Calculated properties

Within ωB97M-V//ωB97X-D3(BJ), gaseous AsCl(NiPr2) (name: chloro(diisopropylamido)arsenic) (remark: not checked against measurements) is found to have an adiabatic electron affinity Eea of 1.50 eV. gaseous NbCl4(C2H4) (name: tetrachloro(ethylene)niobium) was studied in ωB97M-V//ωB97X-D3(BJ) (remark: not checked against measurements), where its adiabatic electron affinity Eea equals 2.98 eV. gaseous MnI(CO)3 (name: tricarbonyliodomanganese) was studied in CCSD(T)//ωB97X-D3(BJ) (remark: not checked against measurements; a ground state's spin is unsure; spin-contaminated), where its adiabatic electron affinity Eea equals 2.23 eV. gaseous TaO(OtBu)2 (name: bis(tert-butoxo)oxotantalum) was studied in ωB97M-V//ωB97X-D3(BJ) (remark: not checked against measurements), where its adiabatic electron affinity Eea equals 1.04 eV. Within CCSD(T)//ωB97X-D3(BJ), gaseous HfH4 (name: hafnium tetrahydride) is found to have an adiabatic electron affinity Eea of 0.47 eV. gaseous Ni(CO)3(CNMe) (name: tricarbonyl(methyl isocyanide)nickel) was studied in B2GP-PLYP-D3(BJ)//ωB97X-D3(BJ) (remark: not checked against measurements; the double hybrid and the other functionals disagree; spin-contaminated), where its adiabatic electron affinity (AEA) with the anion as a loose complex of fragments equals -0.55 eV. gaseous S(NMe2)2 (name: bis(dimethylamido)sulfur) was studied in CCSD(T)//ωB97X-D3(BJ) (remark: not checked against measurements; the ion is at best metastable), where its adiabatic electron affinity (AEA) with the anion as a loose complex of fragments equals -0.41 eV and its anion vertical detachment energy (anion consists of loosely bound fragments) equals 2.07 eV. gaseous W(CO)4(NCMe) (name: (acetonitrile)tetracarbonyltungsten) was studied in r2SCAN-D4//ωB97X-D3(BJ) (remark: not checked against measurements; the ion may have a lower form), where its adiabatic electron affinity Eea equals 1.74 eV. gaseous V(SiH3)3 (name: tris(silyl)vanadium) was studied in PBE0-D3(BJ)//ωB97X-D3(BJ) (remark: not checked against measurements), where its EA_ad (rearranged anion structure) equals 2.63 eV and its vertical detachment energy of the rearranged anion equals 3.19 eV. gaseous SiCpH2 (name: (cyclopentadienyl)dihydridosilicon) was studied in ωB97M-V//ωB97X-D3(BJ) (remark: not checked against measurements), where its adiabatic electron affinity Eea equals 1.68 eV and its VDE (anion) equals 2.39 eV. gaseous Zr(O)H2 (name: dihydridooxozirconium) was studied in r2SCAN-D4//ωB97X-D3(BJ), where its adiabatic electron affinity Eea equals 1.44 eV. Within CCSD(T)//ωB97X-D3(BJ), gaseous CuClBr (name: bromochlorocopper) is found to have an adiabatic electron affinity Eea of 4.39 eV. gaseous IrCp(vtms)(CO) (name: carbonyl(cyclopentadienyl)(vinyltrimethylsilane)iridium) was studied in B2GP-PLYP-D3(BJ)//ωB97X-D3(BJ) (remark: not checked against measurements; the ion is at best metastable; a dipole-bound anion wouldn't show in this basis), where its adiabatic electron affinity Eea equals 0.06 eV. Within ωB97M-V//ωB97X-D3(BJ), gaseous PtMe(PMe3) (name: methyl(trimethylphosphine)platinum) (remark: not checked against measurements) is found to have an adiabatic electron affinity Eea of 1.51 eV. gaseous Fe(CO)4(NCMe) (name: (acetonitrile)tetracarbonyliron) was studied in PBE0-D3(BJ)//ωB97X-D3(BJ) (remark: not checked against measurements; the double hybrid and the other functionals disagree; the ion may have a lower form), where its adiabatic electron affinity (AEA) with the anion as a loose complex of fragments equals 1.69 eV. gaseous MnCp(PH3) (name: (cyclopentadienyl)(phosphine)manganese) was studied in ωB97M-V//ωB97X-D3(BJ) (remark: not checked against measurements), where its adiabatic electron affinity (AEA) with the anion as a loose complex of fragments equals 0.77 eV. gaseous ZrF4(NCMe) (name: (acetonitrile)tetrafluorozirconium) was studied in ωB97M-V//ωB97X-D3(BJ) (remark: not checked against measurements; the ion may have a lower form), where its EA_ad (rearranged anion structure) equals 0.66 eV. Within PBE0-D3(BJ)//ωB97X-D3(BJ), gaseous AuCl2 (name: gold dichloride) is found to have an adiabatic electron affinity Eea of 4.24 eV. gaseous CuCl(NCMe) (name: (acetonitrile)chlorocopper) was studied in ωB97M-V//ωB97X-D3(BJ) (remark: not checked against measurements; the ion may have a lower form), where its EA_ad (rearranged anion structure) equals 0.48 eV. gaseous AlCl2(dmae) (name: dichloro(2-dimethylaminoethoxo)aluminium) was studied in CCSD(T)//ωB97X-D3(BJ) (remark: not checked against measurements; the ion is at best metastable; a dipole-bound anion wouldn't show in this basis), where its adiabatic electron affinity Eea equals -0.46 eV.